1. AlMe2Cl adsorbed on bare Au(111), coverage 0.86 per nm², intact: vdW-DF2 (remark: the real surface's reconstruction is left out) shortest Al(adsorbate)-Au(surface) bond length 2.86 angstrom